Computed values

r2SCAN run on NiNbB (150) surface (space group Cmcm, No. 63), spin-paired calculation finished: γ_surf = 2.93 J/m^2
r2SCAN run on BaGe(AsO4)2 (space group C2/m) finished: elongation of the Wulff shape = 1.09, ECS flatness = 1.299, relative area of the most exposed facet family in the Wulff construction = 57 %, Wulff-shape surface energy Σγ_hkl A_hkl/ΣA_hkl = 0.67 J/m^2, 5 nm particle formation energy = -1.811 eV/atom, degree of sphericity of the equilibrium crystal habit = 0.86